{"compound": "triclinic Ga4Te3Se3", "space_group": "P1", "method": "PET-OMat-S (machine-learned potential)", "enthalpy of formation [eV per atom]": -0.45}
{"compound": "tetragonal Mg3BN3", "space_group": "P4/mmm", "system": "+3% (001) biaxial strain, out-of-plane dimension fixed", "method": "vdW-DF-cx", "strain energy [meV per atom]": 16.16, "mean in-plane normal stress in the tension-positive convention [GPa]": 7.559}
{"compound": "monoclinic CsHBrI", "space_group": "Pm", "method": "PET-MAD-S 1.6 (machine-learned potential)", "remark": "without LO-TO splitting", "highest phonon wavenumber at q = 0 (without LO–TO splitting) [cm^-1]": 1155}
{"compound": "orthorhombic CoTeI", "space_group": "Pmmn", "method": "rVV10", "remark": "without LO-TO splitting", "highest phonon wavenumber at q = 0 (without LO–TO splitting) [cm^-1]": 231}